Computed values

According to r²SCAN+rVV10, Cs3Ag2CdCl9 (P-3m1) has a Drude plasma energy ħΩ_p of 1.65 eV, a root-mean-square Fermi velocity of 3.49 ×10⁵ m/s, a resistivity–mean free path product (ρλ) of 68.8 ×10⁻¹⁶ Ω m², a ħω_p,min of 1.40 eV, a Drude plasma energy (maximum over directions) of 1.76 eV and a resistivity–mean free path product along the best axis of 61.6 ×10⁻¹⁶ Ω m². At the r²SCAN level, La4RuSn2 (C2/m) shows a Drude plasma energy ħΩ_p of 2.28 eV, a root-mean-square Fermi velocity of 3.08 ×10⁵ m/s, a resistivity–mean free path product (ρλ) of 31.3 ×10⁻¹⁶ Ω m², a ħω_p,min of 2.02 eV, a Drude plasma energy (maximum over directions) of 2.66 eV and a resistivity–mean free path product along the best axis of 25.0 ×10⁻¹⁶ Ω m². At the r²SCAN level, TaPtZn (P-62m) shows a Drude plasma energy ħΩ_p of 3.45 eV, a root-mean-square Fermi velocity of 3.85 ×10⁵ m/s, a resistivity–mean free path product (ρλ) of 19.0 ×10⁻¹⁶ Ω m², a ħω_p,min of 1.83 eV, a Drude plasma energy (maximum over directions) of 5.38 eV and a resistivity–mean free path product along the best axis of 8.78 ×10⁻¹⁶ Ω m². At the r²SCAN level, Ag2Zn (I4/mmm) shows a Drude plasma energy ħΩ_p of 8.91 eV, a root-mean-square Fermi velocity of 13.9 ×10⁵ m/s, a resistivity–mean free path product (ρλ) of 8.82 ×10⁻¹⁶ Ω m², a ħω_p,min of 8.12 eV, a Drude plasma energy (maximum over directions) of 9.28 eV and a resistivity–mean free path product along the best axis of 8.18 ×10⁻¹⁶ Ω m². At the r²SCAN level, Hg3SnH4 (P-1) shows a Drude plasma energy ħΩ_p of 5.47 eV, a root-mean-square Fermi velocity of 12.8 ×10⁵ m/s, a resistivity–mean free path product (ρλ) of 22.1 ×10⁻¹⁶ Ω m², a ħω_p,min of 4.78 eV, a Drude plasma energy (maximum over directions) of 6.36 eV and a resistivity–mean free path product along the best axis of 17.0 ×10⁻¹⁶ Ω m². According to r²SCAN, Ti6MnFe5 (Cmmm) has a Drude plasma energy ħΩ_p of 4.27 eV, a root-mean-square Fermi velocity of 6.45 ×10⁵ m/s, a resistivity–mean free path product (ρλ) of 17.6 ×10⁻¹⁶ Ω m², a ħω_p,min of 4.08 eV, a Drude plasma energy (maximum over directions) of 4.37 eV and a resistivity–mean free path product along the best axis of 16.8 ×10⁻¹⁶ Ω m². At the r²SCAN level, Pd3Pb2Te2 (Pmmn) shows a Drude plasma energy ħΩ_p of 3.07 eV, a root-mean-square Fermi velocity of 6.23 ×10⁵ m/s, a resistivity–mean free path product (ρλ) of 34.4 ×10⁻¹⁶ Ω m², a ħω_p,min of 2.57 eV, a Drude plasma energy (maximum over directions) of 3.37 eV and a resistivity–mean free path product along the best axis of 28.4 ×10⁻¹⁶ Ω m². At the r²SCAN level, Ba3Pb2SbO9 (P-1) shows a Drude plasma energy ħΩ_p of 2.62 eV, a root-mean-square Fermi velocity of 7.18 ×10⁵ m/s, a resistivity–mean free path product (ρλ) of 54.6 ×10⁻¹⁶ Ω m², a ħω_p,min of 2.42 eV, a Drude plasma energy (maximum over directions) of 2.99 eV and a resistivity–mean free path product along the best axis of 47.6 ×10⁻¹⁶ Ω m². According to r²SCAN, BaPt2GeSb (P2_1/m) has a Drude plasma energy ħΩ_p of 4.31 eV, a root-mean-square Fermi velocity of 6.06 ×10⁵ m/s, a resistivity–mean free path product (ρλ) of 16.9 ×10⁻¹⁶ Ω m², a ħω_p,min of 2.91 eV, a Drude plasma energy (maximum over directions) of 4.89 eV and a resistivity–mean free path product along the best axis of 13.0 ×10⁻¹⁶ Ω m². At the r²SCAN+rVV10 level, BaZnBi3 (Pmn2_1) shows a Drude plasma energy ħΩ_p of 3.38 eV, a root-mean-square Fermi velocity of 6.41 ×10⁵ m/s, a resistivity–mean free path product (ρλ) of 28.8 ×10⁻¹⁶ Ω m², a ħω_p,min of 2.74 eV, a Drude plasma energy (maximum over directions) of 4.31 eV and a resistivity–mean free path product along the best axis of 18.3 ×10⁻¹⁶ Ω m². At the r²SCAN level, Sc6Co5Al (Immm) shows a Drude plasma energy ħΩ_p of 3.35 eV, a root-mean-square Fermi velocity of 3.57 ×10⁵ m/s, a resistivity–mean free path product (ρλ) of 18.7 ×10⁻¹⁶ Ω m², a ħω_p,min of 2.56 eV, a Drude plasma energy (maximum over directions) of 3.74 eV and a resistivity–mean free path product along the best axis of 14.7 ×10⁻¹⁶ Ω m². According to r²SCAN, NiRu2Pt (Pmma) has a Drude plasma energy ħΩ_p of 5.41 eV, a root-mean-square Fermi velocity of 3.98 ×10⁵ m/s, a resistivity–mean free path product (ρλ) of 7.24 ×10⁻¹⁶ Ω m², a ħω_p,min of 3.58 eV, a Drude plasma energy (maximum over directions) of 6.24 eV and a resistivity–mean free path product along the best axis of 5.45 ×10⁻¹⁶ Ω m². At the r²SCAN level, AgCuAsS4 (I-4) shows a Drude plasma energy ħΩ_p of 1.45 eV, a root-mean-square Fermi velocity of 1.75 ×10⁵ m/s, a resistivity–mean free path product (ρλ) of 45.6 ×10⁻¹⁶ Ω m², a ħω_p,min of 1.23 eV, a Drude plasma energy (maximum over directions) of 1.55 eV and a resistivity–mean free path product along the best axis of 41.2 ×10⁻¹⁶ Ω m². At the r²SCAN level, Li3Ni4Ge4 (I-43m) shows a Drude plasma energy ħΩ_p of 3.57 eV, a root-mean-square Fermi velocity of 4.67 ×10⁵ m/s and a resistivity–mean free path product (ρλ) of 18.6 ×10⁻¹⁶ Ω m². At the r²SCAN level, Ti5WIr4 (P4/mmm) shows a Drude plasma energy ħΩ_p of 4.43 eV, a root-mean-square Fermi velocity of 3.69 ×10⁵ m/s, a resistivity–mean free path product (ρλ) of 9.77 ×10⁻¹⁶ Ω m², a ħω_p,min of 2.09 eV, a Drude plasma energy (maximum over directions) of 5.22 eV and a resistivity–mean free path product along the best axis of 7.06 ×10⁻¹⁶ Ω m². According to r²SCAN, MoRh7 (Fm-3m) has a Drude plasma energy ħΩ_p of 6.79 eV, a root-mean-square Fermi velocity of 4.99 ×10⁵ m/s and a resistivity–mean free path product (ρλ) of 5.75 ×10⁻¹⁶ Ω m². At the r²SCAN level, Ta5As4 (I4/m) shows a Drude plasma energy ħΩ_p of 2.64 eV, a root-mean-square Fermi velocity of 4.08 ×10⁵ m/s, a resistivity–mean free path product (ρλ) of 30.4 ×10⁻¹⁶ Ω m², a ħω_p,min of 2.23 eV, a Drude plasma energy (maximum over directions) of 3.32 eV and a resistivity–mean free path product along the best axis of 19.6 ×10⁻¹⁶ Ω m². At the r²SCAN level, La2Ni7Al12 (P-6) shows a Drude plasma energy ħΩ_p of 2.95 eV, a root-mean-square Fermi velocity of 4.06 ×10⁵ m/s, a resistivity–mean free path product (ρλ) of 23.8 ×10⁻¹⁶ Ω m², a ħω_p,min of 1.80 eV, a Drude plasma energy (maximum over directions) of 4.43 eV and a resistivity–mean free path product along the best axis of 11.1 ×10⁻¹⁶ Ω m². At the r²SCAN level, ErCo3Si2 (Imma) shows a Drude plasma energy ħΩ_p of 2.63 eV, a root-mean-square Fermi velocity of 3.57 ×10⁵ m/s, a resistivity–mean free path product (ρλ) of 27.4 ×10⁻¹⁶ Ω m², a ħω_p,min of 1.83 eV, a Drude plasma energy (maximum over directions) of 3.72 eV and a resistivity–mean free path product along the best axis of 15.9 ×10⁻¹⁶ Ω m². At the r²SCAN level, La2NiPtSi4 (Amm2) shows a Drude plasma energy ħΩ_p of 3.42 eV, a root-mean-square Fermi velocity of 4.04 ×10⁵ m/s, a resistivity–mean free path product (ρλ) of 18.8 ×10⁻¹⁶ Ω m², a ħω_p,min of 3.27 eV, a Drude plasma energy (maximum over directions) of 3.52 eV and a resistivity–mean free path product along the best axis of 16.6 ×10⁻¹⁶ Ω m². At the r²SCAN level, CaAu4In (Cmmm) shows a Drude plasma energy ħΩ_p of 6.15 eV, a root-mean-square Fermi velocity of 9.69 ×10⁵ m/s, a resistivity–mean free path product (ρλ) of 13.1 ×10⁻¹⁶ Ω m², a ħω_p,min of 5.51 eV, a Drude plasma energy (maximum over directions) of 6.53 eV and a resistivity–mean free path product along the best axis of 11.8 ×10⁻¹⁶ Ω m². At the r²SCAN level, LaPt3Al5 (Pnma) shows a Drude plasma energy ħΩ_p of 4.09 eV, a root-mean-square Fermi velocity of 5.66 ×10⁵ m/s, a resistivity–mean free path product (ρλ) of 17.7 ×10⁻¹⁶ Ω m², a ħω_p,min of 2.79 eV, a Drude plasma energy (maximum over directions) of 5.89 eV and a resistivity–mean free path product along the best axis of 9.23 ×10⁻¹⁶ Ω m². At the r²SCAN level, V6Ni16Si7 (Fm-3m) shows a Drude plasma energy ħΩ_p of 1.84 eV, a root-mean-square Fermi velocity of 1.52 ×10⁵ m/s, a resistivity–mean free path product (ρλ) of 24.1 ×10⁻¹⁶ Ω m² and a current spin polarization of 6 %. At the r²SCAN level, Zr3RhAl3 (Cmcm) shows a Drude plasma energy ħΩ_p of 3.64 eV, a root-mean-square Fermi velocity of 3.71 ×10⁵ m/s, a resistivity–mean free path product (ρλ) of 15.7 ×10⁻¹⁶ Ω m², a ħω_p,min of 2.33 eV, a Drude plasma energy (maximum over directions) of 5.27 eV and a resistivity–mean free path product along the best axis of 7.87 ×10⁻¹⁶ Ω m².